We ran DFT-HSE06 on Ba4Mn3O10 [Cmce] and found that its average altermagnetic splitting ⟨ΔE⟩ from HSE06 is 0.009 eV.

When FeAl2Br8 [C2/m] is calculated with a test of r2SCAN+U+rVV10's magnetic order (no splitting calculated), the average altermagnetic splitting ⟨ΔE⟩ from HSE06 is 0.000 eV.